Computed values

compound & symmetry & system & method & volume [Å3/atom] \\
\hline
tetragonal Zr₃Cr₂C₂N₃ & I4mm, tetragonal & - & PET-OMat-S (machine-learned potential) & 11 \\
rhombohedral Pb₄CdS₃Se₂ & R3m, rhombohedral & +0.75% biaxial strain in the (11-20) plane & PBEsol & 26 \\
tetragonal LaAg₂Ga₂ & I4/mmm, tetragonal & - & BEEF-vdW & 22 \\
trigonal Hf₃ZrIn₂C₂ & P-3m1, trigonal & P-3m1 order with 17% unlike pairs & PBEsol & 17 \\
orthorhombic BeZn₃SeTe₃ & Amm2, orthorhombic & - & r²SCAN & 26 \\
orthorhombic Ni₃Al & Cmmm, orthorhombic & - & HSE03 & 11 \\
hexagonal DySH & P-6m2, hexagonal & - & r²SCAN & 15 \\
B3 BeTe & - & -1.2% uniaxial strain along [110] & PBEsol & 22 \\